Simulation summary

Nb$_{3}$Mo(PO$_{4}$)$_{6}$ in R3, #146 | r²SCAN+U | n-type DOS effective mass: 8.0 m0 | N$_{c}$ at room temperature: 5.7e+20 per cm³ | energy difference from the first conduction band to the next with the same spin: 0.00 eV | energy separation to the opposite-spin conduction band minimum: 0.02 eV | valence-band density-of-states effective mass: 19 m0 | effective density of states in the valence band at room temperature: 2e+21 per cm³
Li$_{5}$Hf$_{2}$F$_{13}$ in C2/m, #12 | r2SCAN meta-GGA | n-type DOS effective mass: 7.0 m0 | N$_{c}$ at room temperature: 4.7e+20 per cm³ | spacing of the two lowest CBs: 0.02 eV | m$_{h}$: 4.2 m0 | valence-band density-of-states effective mass: 12 m0 | effective density of states in the valence band at room temperature: 9.8e+20 per cm³
Rb2TaCl4F2 in C2/m | r²SCAN+rVV10 | n-type DOS effective mass: 8.9 m0 | N$_{c}$ at room temperature: 6.6e+20 per cm³ | energy difference from the first conduction band to the next with the same spin: 0.00 eV | valence-band density-of-states effective mass: 17 m0 | effective density of states in the valence band at room temperature: 1.8e+21 per cm³ | separation of the two highest valence bands in the VBM spin channel: 2.99 eV
Cs$_{2}$TcBr$_{4}$Cl$_{2}$ in C2/m, #12 | r²SCAN+rVV10 | n-type DOS effective mass: 13 m0 | N$_{c}$ at room temperature: 1.2e+21 per cm³ | energy difference from the first conduction band to the next with the same spin: 0.01 eV | m$_{h}$: 5.3 m0 | valence-band density-of-states effective mass: 6.0 m0 | effective density of states in the valence band at room temperature: 3.7e+20 per cm³
spinel ZnSc$_{2}$O$_{4}$ | r2SCAN meta-GGA | n-type DOS effective mass: 0.48 m0 | N$_{c}$ at room temperature: 8.4e+18 per cm³ | spacing of the two lowest CBs: 0.54 eV | m$_{h}$: 1.9 m0 | valence-band density-of-states effective mass: 5.4 m0 | effective density of states in the valence band at room temperature: 3.1e+20 per cm³
Rb$_{2}$Na$_{2}$OsO$_{6}$ in C2/m, #12 | r2SCAN meta-GGA | n-type DOS effective mass: 2.1 m0 | N$_{c}$ at room temperature: 7.8e+19 per cm³ | spacing of the two lowest CBs: 0.30 eV | m$_{h}$: 16 m0 | valence-band density-of-states effective mass: 13 m0 | effective density of states in the valence band at room temperature: 1.1e+21 per cm³
Li$_{2}$MnSnCl$_{8}$ in P2/m, #10 | r²SCAN+U+rVV10 | n-type DOS effective mass: 0.94 m0 | N$_{c}$ at room temperature: 2.3e+19 per cm³ | energy difference from the first conduction band to the next with the same spin: 0.57 eV | m$_{h}$: 16 m0 | valence-band density-of-states effective mass: 14 m0 | effective density of states in the valence band at room temperature: 1.3e+21 per cm³
LiTl2IrCl6 in P-3m1 | r²SCAN+rVV10 | n-type DOS effective mass: 2.7 m0 | N$_{c}$ at room temperature: 1.1e+20 per cm³ | spacing of the two lowest CBs: 0.47 eV | m$_{h}$: 2.4 m0 | valence-band density-of-states effective mass: 6.4 m0 | effective density of states in the valence band at room temperature: 4.1e+20 per cm³
LiBeAs in P4/nmm, #129 | r2SCAN meta-GGA | n-type DOS effective mass: 0.51 m0 | N$_{c}$ at room temperature: 9e+18 per cm³ | spacing of the two lowest CBs: 1.03 eV | m$_{h}$: 0.32 m0 | valence-band density-of-states effective mass: 1.8 m0 | effective density of states in the valence band at room temperature: 6.2e+19 per cm³
SnSeS in P6$_{3}$mc, #186 | r²SCAN+rVV10 | n-type DOS effective mass: 0.82 m0 | N$_{c}$ at room temperature: 1.9e+19 per cm³ | spacing of the two lowest CBs: 0.33 eV | m$_{h}$: 1.5 m0 | valence-band density-of-states effective mass: 5.9 m0 | effective density of states in the valence band at room temperature: 3.6e+20 per cm³
Hg2SnSe4 in I-4 | r²SCAN+rVV10 | n-type DOS effective mass: 0.080 m0 | N$_{c}$ at room temperature: 5.7e+17 per cm³ | spacing of the two lowest CBs: 1.83 eV | m$_{h}$: 0.61 m0 | valence-band density-of-states effective mass: 1.3 m0 | effective density of states in the valence band at room temperature: 3.9e+19 per cm³
TlCaAsCl$_{6}$ in P312, #149 | r²SCAN+rVV10 | n-type DOS effective mass: 6.6 m0 | N$_{c}$ at room temperature: 4.3e+20 per cm³ | spacing of the two lowest CBs: 0.00 eV | m$_{h}$: 1.2 m0 | valence-band density-of-states effective mass: 1.2 m0 | effective density of states in the valence band at room temperature: 3.2e+19 per cm³
NiV5(PO4)6 in P1 | r²SCAN+U | n-type DOS effective mass: 13 m0 | N$_{c}$ at room temperature: 1.1e+21 per cm³ | energy difference from the first conduction band to the next with the same spin: 0.52 eV | energy separation to the opposite-spin conduction band minimum: 0.23 eV | m$_{h}$: 23 m0 | valence-band density-of-states effective mass: 8.7 m0
KLiTcF6 in P-31c | r2SCAN meta-GGA | n-type DOS effective mass: 25 m0 | N$_{c}$ at room temperature: 3.1e+21 per cm³ | energy difference from the first conduction band to the next with the same spin: 0.00 eV | energy separation to the opposite-spin conduction band minimum: 1.38 eV | valence-band density-of-states effective mass: 22 m0 | effective density of states in the valence band at room temperature: 2.7e+21 per cm³
silver orthothiophosphate in Pmn2$_{1}$, #31 | r2SCAN meta-GGA | n-type DOS effective mass: 0.25 m0 | N$_{c}$ at room temperature: 3.1e+18 per cm³ | spacing of the two lowest CBs: 0.86 eV | m$_{h}$: 1.0 m0 | valence-band density-of-states effective mass: 1.2 m0 | effective density of states in the valence band at room temperature: 3.2e+19 per cm³
manganese selenogallate in I-42m, #121 | r2SCAN meta-GGA | n-type DOS effective mass: 0.21 m0 | N$_{c}$ at room temperature: 2.4e+18 per cm³ | energy difference from the first conduction band to the next with the same spin: 0.28 eV | m$_{h}$: 1.1 m0 | valence-band density-of-states effective mass: 4.4 m0 | effective density of states in the valence band at room temperature: 2.3e+20 per cm³
MgF2 in Pa-3 | r2SCAN meta-GGA | n-type DOS effective mass: 0.51 m0 | N$_{c}$ at room temperature: 9.3e+18 per cm³ | m$_{h}$: 6.7 m0 | valence-band density-of-states effective mass: 14 m0 | effective density of states in the valence band at room temperature: 1.3e+21 per cm³ | energy offset between the first and second valence bands: 0.00 eV
Fr2TlYCl6 in Fm-3m | r²SCAN+rVV10 | n-type DOS effective mass: 2.6 m0 | N$_{c}$ at room temperature: 1e+20 per cm³ | spacing of the two lowest CBs: 0.15 eV | m$_{h}$: 0.73 m0 | valence-band density-of-states effective mass: 1.7 m0 | effective density of states in the valence band at room temperature: 5.6e+19 per cm³
MnCr$_{2}$Ti$_{3}$(PO$_{4}$)$_{6}$ in P1, #1 | r²SCAN+U | n-type DOS effective mass: 13 m0 | N$_{c}$ at room temperature: 1.2e+21 per cm³ | energy difference from the first conduction band to the next with the same spin: 0.01 eV | m$_{h}$: 13 m0 | valence-band density-of-states effective mass: 9.5 m0 | effective density of states in the valence band at room temperature: 7.3e+20 per cm³
Eu$_{2}$BN$_{2}$I in R-3m, #166 | r2SCAN meta-GGA | n-type DOS effective mass: 0.40 m0 | N$_{c}$ at room temperature: 6.4e+18 per cm³ | energy difference from the first conduction band to the next with the same spin: 1.69 eV | energy separation to the opposite-spin conduction band minimum: 0.06 eV | m$_{h}$: 16 m0 | valence-band density-of-states effective mass: 19 m0
Gd$_{2}$MoO$_{6}$ in I-42m, #121 | r2SCAN meta-GGA | n-type DOS effective mass: 8.5 m0 | N$_{c}$ at room temperature: 6.2e+20 per cm³ | energy difference from the first conduction band to the next with the same spin: 0.52 eV | m$_{h}$: 2.7 m0 | valence-band density-of-states effective mass: 9.0 m0 | effective density of states in the valence band at room temperature: 6.7e+20 per cm³
C$_{24}$H$_{32}$N$_{4}$O$_{6}$ in P-1, #2 | r²SCAN+rVV10 | n-type DOS effective mass: 3.2 m0 | N$_{c}$ at room temperature: 1.4e+20 per cm³ | spacing of the two lowest CBs: 0.05 eV | valence-band density-of-states effective mass: 17 m0 | effective density of states in the valence band at room temperature: 1.8e+21 per cm³ | energy offset between the first and second valence bands: 0.02 eV
Co$_{2}$OF$_{3}$ in Imma, #74 | r²SCAN+U | n-type DOS effective mass: 8.3 m0 | N$_{c}$ at room temperature: 6.1e+20 per cm³ | energy difference from the first conduction band to the next with the same spin: 0.10 eV | energy separation to the opposite-spin conduction band minimum: 2.24 eV | m$_{h}$: 6.0 m0 | valence-band density-of-states effective mass: 9.8 m0
TlCd$_{2}$InF$_{8}$ in P2/m, #10 | r2SCAN meta-GGA | n-type DOS effective mass: 0.77 m0 | N$_{c}$ at room temperature: 1.7e+19 per cm³ | spacing of the two lowest CBs: 2.02 eV | m$_{h}$: 1.6 m0 | valence-band density-of-states effective mass: 2.3 m0 | effective density of states in the valence band at room temperature: 8.7e+19 per cm³